crystal	symmetry	case	functional	average volume per atom [Å3/atom]
YLu	P3̄m1	2 + 2 superlattice	MACE-MPA-0 (machine-learned potential)	30.6